Simulation summary

formula; space group; method; distance between the nearest nickel and gallium atoms [angstrom]; first-neighbor distance r(Ni–Ni) [angstrom]; distance between the nearest manganese and nickel atoms [angstrom]
Mn2Ni5Ga; I4/mmm, tetragonal; r²SCAN; 2.48; 2.48; 2.53